| Compound | System | Theory | Remark | Energy difference from the polar Pca2_1 film, E − E_film(Pca2_1) [meV per formula unit] |
|---|---|---|---|---|
| tetragonal (P42/nmc) HfO2 with Ba on 6.25% of the cation sites and compensating vacancies on 3.12% of the O sites | clamped to the polar phase's (111) plane at +2% biaxial strain, in its own lowest orientation, one quasi-random Hf30Ba2O62 cell | r2SCAN+rVV10 | this method missed its lab check; the tetragonal cell is distorted, and is tetragonal only on average | 11.8 |
| polar orthorhombic (Pca21) HfO2 with La on 6.25% of the cation sites and compensating vacancies on 1.56% of the O sites | polar-phase (111) in-plane lattice, ε∥ = -1%, this phase in its lowest-energy epitaxial orientation, single quasirandom Hf30La2O63 supercell | DFT (LDA) | not checked against measurements | 0.0 |
| antipolar orthorhombic (Pbca) ZrO2 with La on 6.25% of the cation sites and Ta on 6.25% of the cation sites | clamped to the polar phase's (001) plane at 0% biaxial strain, in its own lowest orientation, one quasi-random Zr28La2Ta2O64 cell | DFT-r2SCAN | not checked against measurements | -8.0 |
| Hf0.5Zr0.5O2 with the monoclinic P21/c structure, Ba acceptors on 3.12% of the cation sublattice, O-site vacancies (1.56%) providing charge compensation | polar-phase (001) in-plane lattice, ε∥ = -1%, this phase in its lowest-energy epitaxial orientation, single quasirandom Zr16Hf15BaO63 supercell | DFT-PBEsol | not checked against measurements | -31.1 |
| t-phase HfO2 (space group P42/nmc) with 6.25 cation% Ti | polar-phase (111) in-plane lattice, ε∥ = -2%, this phase in its lowest-energy epitaxial orientation, single quasirandom Hf30Ti2O64 supercell | r2SCAN+rVV10 | this method missed its lab check; the tetragonal cell is distorted, and is tetragonal only on average | 24.1 |
| N-substituted o-ZrO2 (Pca2₁, polar) with N on 3.12% of anion sites and compensating vacancies on 1.56% of O sites | epitaxially matched to polar-phase (111) at -2% in-plane biaxial strain, oriented to minimize its own energy, Zr32O61N2 cell | DFT (LDA) | not checked against measurements | 0.0 |
| monoclinic (P21/c) Hf0.5Zr0.5O2 with Mg on 6.25% of the cation sites and compensating vacancies on 3.12% of the O sites | clamped to the polar phase's (001) plane at -2% biaxial strain, in its own lowest orientation, one quasi-random Hf15Zr15Mg2O62 cell | HSE06 on r2SCAN+rVV10 geometries | not checked against measurements | -52.3 |
| antipolar orthorhombic (Pbca) Hf0.5Zr0.5O2 with Sc on 12.5% of the cation sites and compensating vacancies on 3.12% of the O sites | clamped to the polar phase's (001) plane at -2% biaxial strain, in its own lowest orientation, one quasi-random Hf14Zr14Sc4O62 cell | DFT-r2SCAN | not checked against measurements; the polar phase is strongly distorted | -34.7 |